* InTl₂KF₄ (Pm, no. 6): r²SCAN lowest optical phonon frequency at Γ (imaginary shown as negative) -92.53 cm^-1, average ε_∞ 3.885, long-wavelength index of refraction (isotropic average) 1.971
* TaBi₂NaO₆ (R3, no. 146): r2SCAN+D3(BJ)-ATM average ε_∞ 5.060, long-wavelength index of refraction (isotropic average) 2.249, refractive index difference n_e − n_o -0.106
* InAl₂P₂Bi (Cm, no. 8): LDA calculated band gap 0.3 eV
* Al4TiO8 (C2/m): MACE-MPA-0 (machine-learned potential) G_Hill 90.48 GPa, isotropic Young's modulus in the Voigt–Reuss–Hill (VRH) scheme 229.8 GPa, ν_H 0.270, isotropic aggregate V_P 9.110 km s⁻¹, aggregate shear-wave velocity V_S 5.114 km s⁻¹, elastic-constant Debye temperature T_D 774.3 K
* Al₄Pt (I4/mmm, no. 139): r²SCAN calculated band gap 0.0 eV
* AlCo₂Si (Fm3̄m, no. 225), (110) biaxial strain, ε = +0.8%: vdW-DF2 cell volume per atom 12 Å³ per atom
* PtPd (R3̄m, no. 166): r²SCAN cell volume per atom 15 Å³ per atom
* PtPdNb₆ (Pm3̄, no. 200): r²SCAN electronic density of states near the Fermi level (within about 0.4 eV) 1.058 states/eV per atom, G_Hill 86.04 GPa, isotropic Young's modulus in the Voigt–Reuss–Hill (VRH) scheme 226.8 GPa, highest Γ-point phonon frequency of the simulation cell 265.3 cm^-1, ΔH_mix relative to Nb₃Pt (Pm3̄n) and Nb₃Pd (Pm3̄n) -2.344 meV atom⁻¹, ν_H 0.318